Computed values

crystal  symmetry  case  functional  remark  VBM depth below vacuum [eV]  measured
WMoO6  Pmn21  sheet, 1 layer  PBE  doubtful  7.90  -
wurtzite ZnSe  P63mc  (10-10) surface, 13.8 Å film  rev-vdW-DF2  -  5.78  ZnSe (F-43m): ionisation energy = 6.7 eV (approximate value)